Relaxed structures from a DFT study of interstitial Zn at the As core of the Frank partial of vacancy type in GaAs (F-43m)

They can include metastable forms and reference structures, such as a clean host or a free molecule. Learned potentials proposed many of the starting structures, and made any amorphous part.

The defect in the dipole's cell (As308Ga308Zn, charge -1, net moment 1 μB), relaxed in r2SCAN:
617
Lattice="21.3215 -21.2769 -1.8854 20.0624 21.2769 1.9412 0 0 16.0337" pbc="T T T"
As 23.974 -11.878 0.048
Ga 26.294 -11.042 0.028
As 26.296 -8.583 0.031
Ga 28.543 -7.612 0.008
As 33.071 -7.449 0.034
Ga 7.856 -6.649 0.048
As 28.517 -5.203 0.022
As 14.835 -4.948 0.045
Ga 24.012 -4.543 0.04
As 7.893 -4.184 0.049
Ga 30.561 -3.876 0.034
As 35.28 -3.731 0.05
Ga 3.354 -2.96 0.028
As 24.103 -2.109 0.038
Ga 29.545 -1.696 0.036
Ga 26.366 -1.226 0.022
As 3.503 -0.476 0.028
As 37.704 -0.354 0.047
As 19.103 -18.343 0.088
Ga 21.491 -17.582 0.09
As 21.584 -15.119 0.069
Ga 23.944 -14.343 0.058
Ga 16.947 -14.1 0.074
As 17.003 -11.635 0.067
Ga 19.35 -10.948 0.062
Ga 12.428 -10.392 0.063
As 19.382 -8.499 0.059
As 12.439 -7.934 0.066
Ga 21.705 -7.754 0.051
Ga 14.808 -7.382 0.051
Ga 35.272 -6.257 0.053
As 21.711 -5.309 0.051
Ga 17.183 -4.323 0.059
Ga 10.257 -3.648 0.104
Ga 37.636 -2.85 0.055
As 17.225 -1.903 0.069
Ga 19.546 -1.171 0.055
Ga 8.252 0.25 0.105
Ga 14.985 2.14 0.227
As 10.344 -1.185 0.342
Ga 12.738 -0.585 0.255
As 12.641 1.776 0.877
Ga 9.475 7.572 1.796
As 7.36 6.186 1.94
As 14.089 7.66 1.926
As 9.536 10.032 1.878
Ga 11.685 11.34 1.915
Ga 27.461 -14.29 2.036
As 27.478 -11.787 2.04
Ga 29.689 -10.619 2.017
As 29.764 -8.157 2.032
Ga 25.157 -7.766 2.038
Ga 31.892 -6.778 2.041
As 25.156 -5.315 2.04
Ga 27.415 -4.384 2.025
As 31.892 -4.269 2.039
As 4.48 -3.849 2.038
Ga 34.053 -2.931 2.046
As 27.732 -1.952 2.027
Ga 22.99 -1.249 2.043
As 34.064 -0.302 2.038
Ga 38.95 0.453 2.044
Ga 31.876 0.996 2.029
As 22.993 1.179 2.045
Ga 25.3 1.952 2.033
As 4.956 2.814 2.012
As 32.156 3.478 2.019
Ga 7.37 3.613 2.02
Ga 34.541 4.033 2.021
As 25.303 4.359 2.024
As 18.541 4.528 2.046
Ga 27.648 4.927 2.02
Ga 20.828 5.304 2.028
As 34.652 6.519 2.009
As 27.726 7.36 2.005
As 20.845 7.743 1.994
Ga 30.104 7.864 2.006
Ga 23.158 8.478 1.997
Ga 16.333 8.586 1.966
As 30.125 10.32 1.998
As 23.184 10.92 1.983
As 16.306 11.029 1.95
Ga 25.524 11.599 1.989
Ga 18.61 11.867 1.966
As 25.555 14.044 1.981
As 18.636 14.323 1.955
Ga 20.976 15.103 1.966
As 21.044 17.562 1.956
As 22.669 -18.408 2.102
Ga 17.935 -17.49 2.09
As 25.117 -15.149 2.068
As 18.063 -15.012 2.076
Ga 20.425 -14.278 2.074
As 20.483 -11.815 2.064
As 13.547 -11.332 2.06
Ga 22.82 -11.046 2.053
Ga 15.9 -10.714 2.068
As 22.847 -8.588 2.05
As 15.922 -8.263 2.066
As 8.964 -7.577 2.055
Ga 18.27 -7.62 2.062
Ga 11.328 -7.016 2.082
As 18.293 -5.183 2.063
As 11.358 -4.564 2.116
Ga 20.608 -4.452 2.055
Ga 13.75 -4.128 2.075
Ga 6.86 -3.176 2.051
As 20.682 -2.016 2.052
As 13.798 -1.736 2.14
Ga 16.145 -1.08 2.107
As 7.035 -0.662 2.09
Ga 4.736 0.316 2.055
As 16.273 1.316 2.103
Ga 18.532 2.098 2.068
Ga 13.994 5.264 2.131
As 11.571 4.754 2.529
As 12.752 1.503 3.391
As 10.851 6.886 3.672
Ga 12.895 8.283 3.911
As 12.891 10.717 3.926
As 15.147 14.253 3.944
As 17.5 17.599 3.947
As 19.966 20.875 3.939
Ga 26.279 -11.038 4.044
As 26.286 -8.578 4.046
Ga 28.518 -7.579 4.028
As 33.075 -7.461 4.043
As 28.502 -5.181 4.038
Ga 24.017 -4.545 4.046
Ga 30.557 -3.875 4.041
As 35.278 -3.733 4.048
Ga 3.335 -2.965 4.034
As 24.107 -2.111 4.046
Ga 29.542 -1.694 4.019
Ga 26.371 -1.232 4.041
As 3.446 -0.481 4.022
As 37.702 -0.352 4.046
Ga 1.127 0.397 4.005
As 30.539 0.501 4.038
Ga 35.356 0.517 4.031
As 26.402 1.149 4.045
Ga 15.046 2.115 4.034
As 8.553 2.606 4.04
As 35.615 3.048 4.028
Ga 3.742 3.651 3.995
As 28.738 4.117 4.043
As 21.918 4.453 4.039
Ga 31.125 4.48 4.037
Ga 24.223 5.192 4.044
Ga 17.431 5.347 4.049
As 31.212 6.938 4.016
Ga 33.575 7.485 4.013
As 24.272 7.621 4.002
As 17.436 7.781 3.99
Ga 26.611 8.273 3.988
Ga 19.731 8.584 4
As 26.64 10.705 3.987
As 19.744 11.032 3.977
Ga 29.014 11.245 4
Ga 15.129 11.774 3.954
Ga 22.07 11.792 3.985
As 22.111 14.246 3.975
Ga 24.463 14.958 3.986
Ga 17.464 15.13 3.956
Ga 19.868 18.399 3.955
As 19.098 -18.343 4.1
Ga 21.486 -17.581 4.104
As 21.579 -15.118 4.083
Ga 23.937 -14.341 4.073
Ga 16.946 -14.108 4.078
As 23.964 -11.875 4.062
As 17.005 -11.643 4.068
Ga 19.351 -10.952 4.068
Ga 12.444 -10.413 4.064
As 19.385 -8.502 4.063
As 12.465 -7.969 4.058
Ga 21.708 -7.757 4.056
Ga 14.824 -7.38 4.087
Ga 7.863 -6.644 4.057
Ga 35.273 -6.26 4.057
As 21.716 -5.312 4.055
As 14.854 -4.946 4.101
Ga 17.202 -4.332 4.08
As 7.902 -4.176 4.061
Ga 37.633 -2.849 4.061
As 17.284 -1.914 4.088
Ga 19.586 -1.167 4.066
Ga 12.705 -0.785 4.138
Ga 8.226 0.101 4.146
As 19.573 1.264 4.095
Ga 21.869 2.02 4.052
As 15.17 4.509 4.093
Ga 10.274 -3.656 4.171
Ga 11.033 3.1 4.247
As 10.345 -1.238 4.798
Ga 28.617 1.826 4.799
Ga 9.558 7.334 5.791
As 9.6 9.885 5.836
As 7.348 6.144 5.901
As 13.993 7.53 5.944
Ga 11.684 11.319 5.926
Ga 27.495 -14.312 6.044
As 27.49 -11.803 6.035
Ga 29.718 -10.663 5.96
As 29.776 -8.184 6.006
Ga 31.892 -6.777 6.04
Ga 27.412 -4.376 6.046
As 31.891 -4.263 6.046
As 4.465 -3.856 6.04
As 27.746 -1.947 6.046
As 34.129 -0.332 6.048
Ga 4.652 0.333 6.026
Ga 31.937 0.874 6.039
Ga 25.23 1.913 6.04
As 4.947 2.816 5.996
As 32.154 3.413 6.028
Ga 7.376 3.595 6.014
Ga 34.526 4.022 6.03
As 25.345 4.341 6.029
Ga 27.674 5.06 6.025
Ga 20.81 5.292 6.044
As 34.651 6.508 6.019
As 27.711 7.456 6.012
As 20.857 7.734 6
Ga 30.107 7.881 6.015
Ga 16.246 8.518 5.985
Ga 23.168 8.479 6.004
As 30.135 10.332 6.007
As 23.187 10.92 5.99
As 16.28 10.982 5.965
Ga 25.532 11.582 5.997
Ga 18.587 11.842 5.977
As 25.563 14.034 5.99
As 18.621 14.305 5.965
Ga 20.962 15.092 5.974
As 21.028 17.554 5.965
As 22.681 -18.407 6.109
Ga 17.932 -17.488 6.101
As 25.134 -15.149 6.072
As 18.059 -15.008 6.089
Ga 20.42 -14.275 6.085
As 20.479 -11.811 6.076
As 13.548 -11.338 6.074
Ga 22.815 -11.042 6.067
Ga 15.905 -10.739 6.076
As 22.842 -8.583 6.064
As 15.939 -8.298 6.073
Ga 25.152 -7.76 6.052
As 8.975 -7.58 6.062
Ga 18.28 -7.635 6.073
Ga 11.361 -7.102 6.072
As 25.153 -5.309 6.054
As 18.308 -5.202 6.075
As 11.414 -4.675 6.077
Ga 20.618 -4.464 6.065
Ga 13.748 -4.013 6.098
Ga 6.835 -3.174 6.059
Ga 34.071 -2.947 6.054
As 20.691 -2.03 6.068
As 13.857 -1.567 6.141
Ga 22.993 -1.26 6.055
Ga 16.208 -1.033 6.087
As 6.908 -0.651 6.077
Ga 38.936 0.454 6.058
As 22.953 1.167 6.052
As 16.065 1.369 6.135
Ga 18.396 2.109 6.081
As 18.511 4.536 6.072
Ga 13.89 5.08 6.078
As 12.101 3.443 6.386
As 10.372 -1.196 7.349
Ga 28.617 1.827 7.273
As 10.706 6.882 7.848
Ga 12.824 8.217 7.937
As 12.875 10.676 7.936
Ga 26.293 -11.041 8.046
As 26.295 -8.582 8.049
Ga 28.542 -7.612 8.026
As 28.515 -5.203 8.04
Ga 10.284 -3.626 7.975
Ga 3.338 -2.962 8.04
Ga 26.368 -1.226 8.043
As 3.448 -0.476 8.036
Ga 8.299 0.203 7.966
Ga 1.128 0.398 8.022
As 30.538 0.501 8.038
As 26.403 1.154 8.036
As 8.59 2.822 8.035
As 35.614 3.048 8.038
Ga 3.763 3.651 7.999
As 28.736 4.121 8.013
As 21.927 4.451 8.041
Ga 31.124 4.479 8.017
Ga 24.229 5.191 8.016
As 31.212 6.935 8.017
Ga 33.576 7.481 8.021
As 24.27 7.62 8.014
As 17.445 7.78 7.985
Ga 26.61 8.271 8.033
Ga 19.739 8.582 7.994
As 26.64 10.703 8.012
As 19.746 11.03 7.982
Ga 29.013 11.243 8.01
Ga 15.107 11.765 7.958
Ga 22.07 11.789 7.991
As 15.139 14.25 7.952
As 22.108 14.243 7.98
Ga 24.458 14.954 7.987
Ga 17.457 15.129 7.964
As 17.494 17.599 7.956
Ga 19.862 18.401 7.965
As 19.956 20.878 7.955
As 19.102 -18.342 8.106
Ga 21.49 -17.581 8.108
As 21.583 -15.118 8.088
Ga 23.943 -14.342 8.077
Ga 16.947 -14.102 8.094
As 23.972 -11.877 8.066
As 17.004 -11.637 8.089
Ga 19.35 -10.95 8.083
Ga 12.437 -10.428 8.083
As 19.384 -8.5 8.083
As 12.463 -7.984 8.082
Ga 21.706 -7.755 8.072
Ga 14.825 -7.401 8.068
As 33.069 -7.449 8.051
Ga 7.867 -6.64 8.06
Ga 35.271 -6.257 8.07
As 21.713 -5.31 8.074
As 14.864 -4.972 8.064
Ga 24.014 -4.543 8.06
Ga 17.206 -4.335 8.076
As 7.914 -4.171 8.052
Ga 30.559 -3.877 8.052
As 35.278 -3.732 8.067
Ga 37.633 -2.849 8.073
As 24.106 -2.109 8.063
As 17.283 -1.917 8.084
Ga 29.544 -1.697 8.052
Ga 19.586 -1.173 8.075
Ga 12.696 -0.598 8.107
As 37.702 -0.353 8.07
Ga 35.356 0.517 8.063
As 19.579 1.258 8.053
Ga 21.872 2.017 8.056
Ga 10.7 4.384 8.143
As 15.111 4.521 8.118
Ga 17.385 5.349 8.081
Ga 14.961 2.116 8.231
As 12.607 1.738 8.881
Ga 9.474 7.572 9.811
As 14.088 7.659 9.94
As 9.535 10.031 9.894
Ga 11.684 11.339 9.932
Ga 29.689 -10.619 10.033
As 29.765 -8.157 10.048
Ga 11.329 -7.021 10.05
As 11.361 -4.571 10.02
Ga 27.415 -4.384 10.045
As 4.481 -3.849 10.042
As 27.732 -1.952 10.049
As 13.798 -1.737 10.024
As 7.036 -0.659 9.988
Ga 4.736 0.318 10.009
Ga 31.876 0.996 10.047
As 4.957 2.815 10.017
As 32.156 3.478 10.038
Ga 7.373 3.613 10.015
Ga 34.541 4.032 10.041
As 25.302 4.358 10.04
Ga 27.647 4.924 10.037
Ga 20.827 5.304 10.043
As 7.359 6.185 9.95
As 34.653 6.516 10.032
As 27.724 7.356 10.021
As 20.845 7.743 10.011
Ga 30.103 7.859 10.023
Ga 23.159 8.479 10.014
Ga 16.332 8.584 9.981
As 30.127 10.313 10.014
As 23.187 10.922 9.999
As 16.304 11.027 9.966
Ga 25.527 11.602 10.004
Ga 18.608 11.865 9.982
As 25.563 14.049 9.993
As 18.632 14.321 9.971
Ga 20.97 15.1 9.981
As 21.032 17.56 9.972
As 22.678 -18.41 10.117
Ga 17.937 -17.491 10.11
As 25.121 -15.154 10.085
As 18.064 -15.012 10.097
Ga 20.426 -14.279 10.094
Ga 27.464 -14.294 10.052
As 20.483 -11.815 10.085
As 27.479 -11.789 10.056
As 13.547 -11.333 10.092
Ga 22.82 -11.047 10.073
Ga 15.899 -10.714 10.091
As 22.847 -8.588 10.071
As 15.923 -8.264 10.094
Ga 25.157 -7.767 10.057
As 8.964 -7.579 10.066
Ga 18.27 -7.62 10.086
Ga 31.892 -6.779 10.059
As 25.157 -5.315 10.06
As 18.293 -5.183 10.093
Ga 20.608 -4.452 10.08
As 31.892 -4.269 10.056
Ga 13.752 -4.131 10.07
Ga 6.86 -3.175 10.05
Ga 34.053 -2.93 10.064
As 20.683 -2.016 10.088
Ga 22.991 -1.249 10.07
Ga 16.144 -1.081 10.072
As 34.064 -0.301 10.058
Ga 38.95 0.454 10.07
As 22.992 1.178 10.063
As 16.271 1.316 10.104
Ga 25.3 1.951 10.05
Ga 18.531 2.098 10.076
As 18.541 4.528 10.061
Ga 13.991 5.263 10.144
As 11.568 4.754 10.54
As 12.787 1.53 11.395
As 10.328 -1.231 11.728
As 10.85 6.884 11.687
Ga 12.895 8.281 11.926
As 12.891 10.715 11.942
Ga 28.52 -7.58 12.045
Ga 10.247 -3.677 12.031
Ga 3.353 -2.961 12.045
Ga 29.543 -1.695 12.035
Ga 12.748 -0.783 12.003
As 3.502 -0.478 12.029
Ga 8.181 0.14 12.021
Ga 1.162 0.392 12.024
Ga 15.069 2.136 12.041
As 8.553 2.627 12.042
As 35.617 3.048 12.049
Ga 3.75 3.644 12.008
As 31.211 6.938 12.034
Ga 33.575 7.484 12.038
As 24.271 7.619 12.019
As 17.439 7.787 12.006
Ga 26.61 8.272 12.004
Ga 19.734 8.588 12.016
As 26.64 10.704 12.002
As 19.746 11.035 11.993
Ga 29.013 11.243 12.013
Ga 15.129 11.774 11.97
Ga 22.071 11.793 12
As 22.112 14.248 11.989
As 15.147 14.252 11.961
Ga 24.463 14.959 11.996
Ga 17.464 15.13 11.974
As 17.5 17.6 11.965
Ga 19.868 18.399 11.974
As 19.966 20.876 11.97
As 19.105 -18.344 12.117
Ga 21.494 -17.586 12.121
As 21.583 -15.121 12.1
Ga 23.941 -14.345 12.09
Ga 16.945 -14.106 12.098
As 23.966 -11.879 12.079
As 17.003 -11.641 12.091
Ga 19.35 -10.95 12.088
Ga 26.282 -11.041 12.061
Ga 12.434 -10.382 12.084
As 26.288 -8.58 12.064
As 19.383 -8.5 12.086
As 12.442 -7.926 12.073
Ga 21.707 -7.757 12.076
As 33.076 -7.462 12.06
Ga 14.808 -7.362 12.103
Ga 7.852 -6.656 12.07
Ga 35.274 -6.259 12.074
As 21.714 -5.311 12.078
As 28.504 -5.182 12.056
As 14.826 -4.924 12.121
Ga 24.015 -4.545 12.066
Ga 17.18 -4.32 12.098
As 7.881 -4.192 12.064
Ga 30.559 -3.874 12.059
As 35.28 -3.733 12.066
Ga 37.636 -2.849 12.079
As 24.104 -2.111 12.071
As 17.228 -1.9 12.103
Ga 19.546 -1.165 12.086
Ga 26.369 -1.232 12.063
As 37.704 -0.353 12.069
As 30.537 0.502 12.056
Ga 35.357 0.518 12.053
As 26.401 1.149 12.064
As 19.563 1.265 12.109
Ga 21.862 2.017 12.067
As 28.737 4.117 12.06
As 15.178 4.525 12.107
As 21.915 4.452 12.055
Ga 31.124 4.48 12.054
Ga 24.221 5.19 12.06
Ga 17.438 5.356 12.065
Ga 11.043 3.099 12.259
Ga 28.615 1.827 12.817
Ga 9.56 7.334 13.808
As 7.352 6.142 13.919
As 9.601 9.885 13.853
Ga 11.686 11.318 13.943
Ga 29.72 -10.664 13.977
As 29.778 -8.185 14.023
Ga 4.73 0.315 14.044
As 4.958 2.809 14.013
As 32.154 3.414 14.046
Ga 7.374 3.593 14.033
Ga 34.526 4.023 14.05
As 25.344 4.341 14.046
Ga 27.672 5.061 14.042
As 34.65 6.51 14.042
As 13.993 7.53 13.962
As 27.711 7.458 14.029
As 20.856 7.733 14.017
Ga 30.107 7.885 14.031
Ga 16.247 8.52 14.001
Ga 23.166 8.477 14.021
As 30.132 10.337 14.023
As 23.185 10.917 14.007
As 16.281 10.984 13.981
Ga 25.528 11.577 14.012
Ga 18.589 11.845 13.994
As 25.554 14.028 14.002
As 18.625 14.308 13.982
Ga 20.967 15.096 13.99
As 21.04 17.558 13.98
As 22.69 -18.41 14.128
Ga 17.934 -17.489 14.116
As 25.139 -15.155 14.09
As 18.061 -15.009 14.105
Ga 20.422 -14.277 14.101
Ga 27.498 -14.315 14.064
As 20.481 -11.813 14.092
As 27.493 -11.806 14.053
As 13.539 -11.318 14.091
Ga 22.817 -11.044 14.083
Ga 15.899 -10.727 14.093
As 22.844 -8.585 14.08
As 15.925 -8.282 14.091
Ga 25.154 -7.762 14.068
As 8.968 -7.571 14.079
Ga 18.269 -7.626 14.09
Ga 11.337 -7.016 14.086
Ga 31.894 -6.778 14.057
As 25.156 -5.311 14.07
As 18.29 -5.192 14.092
As 11.343 -4.563 14.089
Ga 20.604 -4.46 14.082
Ga 27.414 -4.376 14.063
As 31.893 -4.264 14.063
Ga 13.701 -3.983 14.116
As 4.482 -3.847 14.057
Ga 6.859 -3.171 14.074
Ga 34.071 -2.948 14.071
As 20.664 -2.026 14.085
As 27.749 -1.948 14.063
Ga 22.974 -1.259 14.072
Zn 10.394 -1.169 14.054
Ga 16.118 -1.025 14.103
As 7.036 -0.645 14.092
As 34.126 -0.333 14.065
Ga 38.952 0.453 14.075
Ga 31.936 0.874 14.056
As 22.947 1.168 14.069
Ga 25.225 1.912 14.057
Ga 18.39 2.107 14.099
As 18.51 4.535 14.089
Ga 13.896 5.079 14.096
Ga 20.809 5.29 14.061
As 13.729 -1.528 14.159
As 16.055 1.379 14.154
As 12.106 3.438 14.406
Ga 28.615 1.829 15.29
As 10.707 6.885 15.866
Ga 1.164 0.393 16.037
Ga 3.771 3.643 16.02
As 28.736 4.123 16.029
Ga 31.124 4.482 16.034
Ga 24.228 5.191 16.033
As 31.211 6.939 16.033
Ga 33.571 7.495 16.039
As 24.271 7.621 16.031
As 17.45 7.789 16.002
Ga 12.826 8.219 15.956
Ga 26.611 8.274 16.05
Ga 19.743 8.588 16.01
As 12.877 10.677 15.954
As 26.64 10.707 16.029
As 19.75 11.035 15.999
Ga 29.014 11.25 16.027
Ga 15.109 11.766 15.976
Ga 22.074 11.794 16.007
As 22.114 14.249 15.997
As 15.142 14.251 15.97
Ga 24.465 14.959 16.003
Ga 17.461 15.131 15.981
As 17.502 17.601 15.972
Ga 19.874 18.401 15.982
As 19.981 20.877 15.972
As 30.536 0.502 16.054
Ga 35.358 0.517 16.077
As 26.401 1.155 16.051
As 19.57 1.26 16.072
Ga 21.867 2.016 16.074
As 8.586 2.835 16.068
As 35.616 3.047 16.053
As 21.925 4.45 16.059
As 15.124 4.54 16.137
Ga 17.396 5.361 16.097
Ga 10.709 4.391 16.167
